{"compound": "Fr₂ZnCdSbAs", "space_group": "Cm, no. 8", "method": "r²SCAN", "Voigt–Reuss–Hill shear modulus [GPa]": 15.27, "Hill-averaged Young's modulus [GPa]": 38.25, "highest Gamma-point phonon wavenumber of the calculated cell [cm-1]": 215.0, "mixing energy relative to Fr₂ZnCdAs₂ and Fr₂ZnCdSb₂ in the P-6m2 structure [meV per atom]": 7.167, "ν_VRH": 0.253, "longitudinal wave speed cL in a polycrystal [km/s]": 2.750}
{"compound": "Ti₂VSn₂S₁₀", "space_group": "C2/m, no. 12", "system": "isolated sheet, 2-layer", "method": "HSEsol", "remark": "doubtful: this k-mesh is coarse for a metal", "CBM depth below vacuum [eV]": 6.00}